DFT results

Q: What does DFT (r2SCAN) give for hexagonal LaZr35 (P-6m2, no. 187)?
A: The K_0 is 95 GPa.

Task: estimate the DFT (r2SCAN) result for cubic Ta4Ir2N (Fd-3m, no. 227).
Answer: K_0 295 GPa

Task: estimate the r2SCAN+rVV10 result for rhombohedral Tl3Zn2Ta3O14 (R-3m, no. 166).
Answer: K_0 160 GPa

Q: What does r2SCAN+rVV10 give for tetragonal ordered Sn0.1Ge0.1Si0.8 (I-4, no. 82)?
A: The K_0 is 88 GPa.